At the rev-vdW-DF2 level, the dissociation of adsorbed CH3NC(CH3)O into adsorbed CH3C(O)NCH2 and H on Ru(0001) (remark: not checked against measurements) shows a Δ_rE for separately adsorbed species of -0.33 eV. At the DFT-LDA level, polar orthorhombic ZrO2 containing Ge on 3.12% of cation sites and uncompensated V_O on 1.56% of O sites (zero external stress, random alloy modelled by one Zr31GeO63 SQS) (remark: not checked against measurements) shows a B_VRH of 209 GPa and a Hill-averaged shear modulus of 103 GPa. At the PBEsol (partly with r2SCAN force constants) + T-matrix and Boltzmann transport level, silicon-site calcium (Ca_Si) in 3C-SiC (defect charge +1, spin moment 3 μ_B, concentration 1·10²⁰ cm⁻³, neglecting scattering by free electrons and holes) (remark: the same calculation in r2SCAN missed its lab check on dopants that give free carriers; leaves out scattering by the defect's spin or reorientation; may not be converged in the phonon mesh; from a small supercell, whose images affect the defect strongly) shows a lattice thermal conductivity κ_L at 300 K in the mass-only approximation for defect scattering of 407 W/mK. According to HSE06 + transition-state theory with r2SCAN prefactors, a single H2 molecule in an interstitial position in amorphous 1:5 In-Zn oxide (mean over near-void sites) (remark: a learned potential made the glass; not checked against measurements) has a log10 of the lowest-barrier hop rate per second for H2 migration, charge 0, at 100 °C of 2.7, a log10 of the lowest-barrier hop rate per second for H2 migration, charge 0, at 250 °C of 5.4 and a log10 of the lowest-barrier hop rate per second for H2 migration, charge 0, at 400 °C of 6.9.